Computed values

* thermal ALD of Co films on the (0001) surface of Co with Cp2Co as precursor and CH3CH2OH as coreactant, doses: 10 Pa for 2 s then 100 Pa for 10 s, with 5 s purges: a mean-field microkinetic model on rev-vdW-DF2 (worse than guessing on published processes) (remark: this model missed its lab check; may miss an oxide, with no Hubbard U; the model has no sink for the precursor's carbon, so any that stays limits growth; saturation is unsure, as dense layers rebuild the surface; no growth of Co, with solid C favoured; that may be false, as this functional puts deposition too far uphill) net Co atom uptake per ALD cycle at 100 °C 0.00 atoms/nm², net Co atom uptake per ALD cycle at 200 °C 0.00 atoms/nm², net Co atom uptake per ALD cycle at 300 °C 0.00 atoms/nm², net Co atom uptake per ALD cycle at 400 °C 0.00 atoms/nm²
* interstitial metal atom, Pt, in a-SiN:H with hydrogen concentration of 20 at.%, most stable site in each amorphous cell, cell-averaged: PBEsol on r2SCAN geometries (remark: not checked against measurements; the glass is a bond-switching model; charge or spin leaves the guest in some cells; the guest binds to a flaw of the glass in some cells; this method may prefer other sites; inside a band) ε(4+/3+) − E_v -0.71 eV
* one C atom replacing Si in the vicinity of the SiO2/4H-SiC(1-100) interface, 0.3 Å deep in the a-SiO2 layer measured from interface 1, bonded to 1 C and 3 O: DFT (r2SCAN) (remark: one site in one model; includes a wider rearrangement of the stack; involves a charge that breaks a bond of the interface's own; the same calculation in HSE06 missed its lab check) effective electron correlation energy, U_eff, of the defect in charge state -1 -1.73 eV
* amorphous HfO2 with 6.7 F per nm², surface O atom (bonded to H and 3 Hf; 3.4 Å below the adsorbate-free surface's top heavy atom) beside reacted HF (split into F (on Hf) and H (on O)), coverage 0.84 per nm²: r2SCAN ΔSCF on r2SCAN+rVV10 geometries (remark: its lab check passed, but had no case like this; one small patch, and a learned potential made the glass; the surface is metastable, as it has a lower form; other products may be lower) BE(O 1s) relative to E_vac of the surface prior to adsorption (single-line experimental calibration) 538.04 eV, E_B(O 1s) − E_B(substrate O 1s) 2.40 eV, O 1s core-level shift excluding final-state screening, relative to the same line of the substrate 1.39 eV, core-hole screening contribution to the O 1s BE shift relative to the substrate signal 1.01 eV
* CH3CHCH2* → CH2CHCH2* + H* on Al/Cu-terminated θ-CuAl2(101): harmonic transition-state theory on RPBE//rev-vdW-DF2 log10 of the reactive sticking coefficient at 300 °C -11.2
* step Hf(N(CH3)2)3(NH)* -> Hf(N(CH3)2)3* + NH* on the Hf/N-terminated HfN(100) slab: harmonic transition-state theory on rev-vdW-DF2 (remark: this method missed its lab check on barriers) decadic logarithm of the forward rate coefficient in s⁻¹ at 200 °C -9.9, decadic logarithm of the forward rate coefficient in s⁻¹ at 300 °C -6.0, decadic logarithm of the forward rate coefficient in s⁻¹ at 400 °C -3.3, log10(k_rev/s⁻¹) at 300 °C, per site at unit coverages 10.2
* InAs (F-43m) with Sn on 1.56% of the As sites (2.8×10²⁰ cm⁻³), periodic array of neutral dopants, at the undoped r2SCAN+rVV10 lattice, no spin-orbit coupling: DFT (r2SCAN) (remark: not checked against measurements; its carriers are neither clearly free nor bound) change in CBM energy due to doping, with the host atom cores as reference 0.048 eV, band-unfolding weight of the CBM state 98 %, Sn-projected weight of the conduction-band edge 0.5 %
* rutile SnO2 (space group P42/mnm), Rh on Sn's site, charge +1, spin 1, about D2h symmetry, nucleus: Sn with 6 O at 2.06 to 2.08 Å, 5.87 Å from the atom with the most spin, mean of 4 alike: DD-PBE0 on HSE06 geometries (remark: the isotropic part lacks core polarization) a_iso(¹¹⁹Sn) 4.43 MHz, anisotropic ¹¹⁹Sn hyperfine coupling constant b (A∥ = a + 2b) -0.37 MHz
* interstitial N in the subsurface of Si-terminated ZrSi2(021), axes c < a < b, the most weakly bound atom of an adsorbed layer of 9.8 N atoms/nm² (6 per cell), with the others left on the surface, most stable site up to 2.58 Å deep: rev-vdW-DF2 (remark: the layer reconstructs the surface, and other reconstructions may be lower; metastable, as a structure with one of the layer's atoms under the surface lies lower) N z-coordinate relative to the top atoms of the clean slab (positive towards vacuum) -0.57 Å, distance from the nitrogen atom to its nearest silicon neighbor 1.83 Å, distance from the nitrogen atom to its nearest zirconium neighbor 2.26 Å, distance d_N–N to the nearest neighbouring N of the overlayer 2.73 Å, N Bader charge -2.18 e
* elementary step MoF5* → MoF4* + F* on Si-terminated MoSi2(112) (tetragonal phase) at an initial F* coverage of 14.5 nm⁻², periodic surface cell of 1.24 square nanometres: rev-vdW-DF2 (remark: this method missed its lab check on clean surfaces' barriers; the surface itself rearranges; the layer rearranges into a lower form than its reference; an adsorbed state may be short-lived; it may split as it lands; the layer has a lower arrangement that the search missed; counts from the reactant's rearranged layer; the top may be too high, as its layer is in a higher form than the reactant's; may include a further rebuilding of the surface) E_a from the adsorbed reactant 1.60 eV
* HCOOH adsorbed on CH2CHCH2-precovered Ir(211) with 1.8 CH2CHCH2 per nm², periodic surface cell of 1.09 square nanometres: r2SCAN+rVV10//rev-vdW-DF2 (remark: the same calculation in rev-vdW-DF2 missed its lab check on clean surfaces) energy of adsorption (negative = exothermic) -1.32 eV, adsorption energy relative to that on the clean surface (positive = destabilized) 0.03 eV
* zinc-blende GaAs (space group F-43m), Ga–vacancy defect pair (Ga_As–V_As), charge +2, spin 1/2, about Cs symmetry, nucleus: As with 4 Ga at 2.39 to 2.47 Å, 3.98 Å from the atom with the most spin, mean of 2 alike: r2SCAN on HSE06 geometries (remark: probably depends on the cell's size) eQV_zz/h at the ⁷⁵As nucleus 38.0 MHz, N↑ − N↓ in the atom's Voronoi cell 0.014 electrons